Cu2ZnMnIn2O6 (space group Pm), start: r²SCAN+U / G₀W₀@r2SCAN+U with spin-orbit coupling / G0W0 band gap with spin-orbit coupling (r2SCAN+U starting point) 1.46 eV / conduction-band-edge exchange splitting ΔEex (G₀W₀/r²SCAN+U, with SOC) 0.00 eV